Calculated properties

r2SCAN+rVV10 with HSE06 band edges predicts that an Ir atom occupying an Al lattice site (Ir_Al) in AlSb in No. 216 (with the pure elements as reservoirs) (remark: not checked against measurements) has a formation energy ΔEf with the Fermi level at the center of the bandgap of 2.60 eV and a thermodynamically stable charge state at EF = E_VBM + Eg/2 of 0.00 e.
r2SCAN with HSE06 band edges predicts that a vanadium atom occupying a Dy lattice site in C-type Dy2O3 (on the 24d site with 6 O neighbours at a mean 2.28 Å, in the growth that favours it most, with chemical potentials relative to the elements of -0.04 eV for V and -2.58 eV for Dy) (remark: the guest's 4f shell is frozen; not checked against measurements) has a formation energy ΔEf with the Fermi level at the center of the bandgap of 1.07 eV.
rev-vdW-DF2 with HSE06 band edges gives a Ge atom occupying a Sb lattice site (Ge_Sb) in stibnite (Sb2S3) (on the 4c site with 5 S neighbours at a mean 2.70 Å, with the pure elements as reservoirs) (remark: not checked against measurements) a formation energy ΔEf with the Fermi level at the center of the bandgap of 0.12 eV and a thermodynamically stable charge state at EF = E_VBM + Eg/2 of -1 e.
rev-vdW-DF2 with HSE06 band edges predicts that a Ge atom occupying an Al lattice site (Ge_Al) in AlGa3P4 in No. 215 (an ordered alloy, with the pure elements as reservoirs) (remark: not checked against measurements) has a formation energy ΔEf with the Fermi level at the center of the bandgap of 1.53 eV and a thermodynamically stable charge state at EF = E_VBM + Eg/2 of 1 e.
rev-vdW-DF2 with HSE06 band edges gives interstitial Mn in GaAl7N8 in Cm (an ordered alloy, with the pure elements as reservoirs) (remark: a lower state may be missing; not checked against measurements) a formation energy ΔEf with the Fermi level at the center of the bandgap of 5.63 eV and a thermodynamically stable charge state at EF = E_VBM + Eg/2 of 1 e.
r2SCAN with HSE06 band edges predicts that a Ti atom occupying an Al lattice site (Ti_Al) in Al3InAs4 in No. 215 (an ordered alloy, with the pure elements as reservoirs) (remark: not checked against measurements) has a formation energy ΔEf with the Fermi level at the center of the bandgap of 0.65 eV and a thermodynamically stable charge state at EF = E_VBM + Eg/2 of 0.00 e.
r2SCAN with HSE06 band edges predicts that a P atom occupying a Ga lattice site (P_Ga) in AlGa7As8 in No. 216 (an ordered alloy, on the 4a site with 4 As neighbours at a mean 2.46 Å, with the pure elements as reservoirs) (remark: not checked against measurements) has a formation energy ΔEf with the Fermi level at the center of the bandgap of 2.70 eV and a thermodynamically stable charge state at EF = E_VBM + Eg/2 of 1 e.
rev-vdW-DF2 with HSE06 band edges predicts that an Ir atom occupying a Zn lattice site (Ir_Zn) in Zn4SeS3 in No. 215 (an ordered alloy, with the pure elements as reservoirs) (remark: not checked against measurements) has a formation energy ΔEf with the Fermi level at the center of the bandgap of 3.86 eV and a thermodynamically stable charge state at EF = E_VBM + Eg/2 of 0.00 e.
HSE06 predicts that a Ca atom occupying a B lattice site (Ca_B) in zincblende BP in No. 216 (with the pure elements as reservoirs) (remark: not checked against measurements) has a formation energy ΔEf with the Fermi level at the center of the bandgap of 5.95 eV, a thermodynamically stable charge state at EF = E_VBM + Eg/2 of 0.00 e, a defect formation energy of the 0 charge state for EF at the valence band edge of 5.95 eV and a defect formation energy of the -1 charge state for EF at the valence band edge of 7.36 eV.
rev-vdW-DF2 with HSE06 band edges gives a C atom occupying an Al lattice site (C_Al) in Al3InP4 in No. 215 (an ordered alloy, with the pure elements as reservoirs) (remark: not checked against measurements) a formation energy ΔEf with the Fermi level at the center of the bandgap of 4.80 eV and a thermodynamically stable charge state at EF = E_VBM + Eg/2 of 1 e.
r2SCAN+rVV10 with HSE06 band edges gives a Gd atom occupying a Pb lattice site (Gd_Pb) in rocksalt PbSe in No. 225 (with the pure elements as reservoirs) (remark: the guest's 4f shell is frozen; not checked against measurements) a formation energy ΔEf with the Fermi level at the center of the bandgap of -3.76 eV and a thermodynamically stable charge state at EF = E_VBM + Eg/2 of 1 e.
HSE06 gives a Sn atom occupying an As lattice site (Sn_As) in Al2SbAs in No. 115 (an ordered alloy, with the pure elements as reservoirs) (remark: not checked against measurements) a formation energy ΔEf with the Fermi level at the center of the bandgap of 2.06 eV, a thermodynamically stable charge state at EF = E_VBM + Eg/2 of -1 e, a defect formation energy of the 0 charge state for EF at the valence band edge of 2.40 eV and a defect formation energy of the -1 charge state for EF at the valence band edge of 2.73 eV.
rev-vdW-DF2 with HSE06 band edges predicts that Ag in an interstitial position (Ag_i) in Aurivillius-phase Ta2Bi2SrO9 in No. 36 (with the pure elements as reservoirs) (remark: a lower state may be missing; not checked against measurements) has a formation energy ΔEf with the Fermi level at the center of the bandgap of 1.89 eV and a thermodynamically stable charge state at EF = E_VBM + Eg/2 of 1 e.
rev-vdW-DF2 with HSE06 band edges predicts that Zn in an interstitial position (Zn_i) in CdMg3Te4 in No. 215 (an ordered alloy, with the pure elements as reservoirs) (remark: a lower state may be missing; not checked against measurements) has a formation energy ΔEf with the Fermi level at the center of the bandgap of 1.31 eV and a thermodynamically stable charge state at EF = E_VBM + Eg/2 of 2 e.
HSE06 predicts that a Be atom occupying a Zn lattice site (Be_Zn) in sphalerite (ZnS) (with the pure elements as reservoirs) (remark: not checked against measurements) has a formation energy ΔEf with the Fermi level at the center of the bandgap of -0.28 eV, a thermodynamically stable charge state at EF = E_VBM + Eg/2 of 0.00 e and a defect formation energy of the 0 charge state for EF at the valence band edge of -0.28 eV.
HSE06 predicts that Ni in an interstitial position (Ni_i) in WO3 in No. 14 (with the pure elements as reservoirs) (remark: a lower state may be missing; a hybrid suits this metal reservoir poorly; not checked against measurements) has a formation energy ΔEf with the Fermi level at the center of the bandgap of -2.39 eV, a thermodynamically stable charge state at EF = E_VBM + Eg/2 of 2 e, a defect formation energy of the +3 charge state for EF at the valence band edge of -6.87 eV and a defect formation energy of the +2 charge state for EF at the valence band edge of -5.56 eV.
r2SCAN with HSE06 band edges predicts that a La atom occupying a Zn lattice site (La_Zn) in Zn3MgSe4 in No. 215 (an ordered alloy, with the pure elements as reservoirs) (remark: not converged with the cell's size; not checked against measurements) has a formation energy ΔEf with the Fermi level at the center of the bandgap of -1.94 eV and a thermodynamically stable charge state at EF = E_VBM + Eg/2 of 1 e.
r2SCAN with HSE06 band edges gives a Cd atom occupying a Ti lattice site (Cd_Ti) in tetragonal TiBaO3 in No. 99 (with the pure elements as reservoirs) (remark: the perfect host is probably unstable at 0 K; not checked against measurements) a formation energy ΔEf with the Fermi level at the center of the bandgap of 7.58 eV and a thermodynamically stable charge state at EF = E_VBM + Eg/2 of -2 e.
r2SCAN with HSE06 band edges predicts that Gd on Ti's site in cubic SrTiO3 in Pm-3m (with the pure elements as reservoirs) (remark: the guest's 4f shell is frozen; not checked against measurements) has a formation energy ΔEf with the Fermi level at the center of the bandgap of 2.92 eV and a thermodynamically stable charge state at EF = E_VBM + Eg/2 of -1 e.
HSE06 gives F in an interstitial position (F_i) in Al4Sb3As in No. 215 (an ordered alloy, with the pure elements as reservoirs) (remark: a lower state may be missing; not checked against measurements) a formation energy ΔEf with the Fermi level at the center of the bandgap of -3.13 eV, a thermodynamically stable charge state at EF = E_VBM + Eg/2 of -1 e, a defect formation energy of the +1 charge state for EF at the valence band edge of -2.80 eV and a defect formation energy of the -1 charge state for EF at the valence band edge of -2.42 eV.
r2SCAN with HSE06 band edges predicts that Mn in an interstitial position (Mn_i) in α-Ga2O3 (with the pure elements as reservoirs) (remark: a lower state may be missing; an unsure finite-size correction; not checked against measurements) has a formation energy ΔEf with the Fermi level at the center of the bandgap of -0.23 eV and a thermodynamically stable charge state at EF = E_VBM + Eg/2 of 3 e.
HSE06 gives interstitial Pt in MgZn7Se8 in F-43m (an ordered alloy, with the pure elements as reservoirs) (remark: a lower state may be missing; a hybrid suits this metal reservoir poorly; not checked against measurements) a formation energy ΔEf with the Fermi level at the center of the bandgap of 1.88 eV, a thermodynamically stable charge state at EF = E_VBM + Eg/2 of 0.00 e, a defect formation energy of the +2 charge state for EF at the valence band edge of 1.05 eV, a defect formation energy of the +1 charge state for EF at the valence band edge of 1.22 eV and a defect formation energy of the 0 charge state for EF at the valence band edge of 1.88 eV.
rev-vdW-DF2 with HSE06 band edges predicts that Pd in an interstitial position (Pd_i) in cubic BAs (with the pure elements as reservoirs) (remark: a lower state may be missing; not checked against measurements) has a formation energy ΔEf with the Fermi level at the center of the bandgap of 4.41 eV and a thermodynamically stable charge state at EF = E_VBM + Eg/2 of 0.00 e.
HSE06 predicts that Pt in an interstitial position (Pt_i) in wurtzite BeO in No. 186 (with the pure elements as reservoirs) (remark: a lower state may be missing; a hybrid suits this metal reservoir poorly; not checked against measurements) has a formation energy ΔEf with the Fermi level at the center of the bandgap of 11.42 eV, a thermodynamically stable charge state at EF = E_VBM + Eg/2 of 0.00 e, a defect formation energy of the +4 charge state for EF at the valence band edge of 1.12 eV, a defect formation energy of the +3 charge state for EF at the valence band edge of 3.03 eV, a defect formation energy of the +2 charge state for EF at the valence band edge of 5.26 eV and a defect formation energy of the +1 charge state for EF at the valence band edge of 7.93 eV.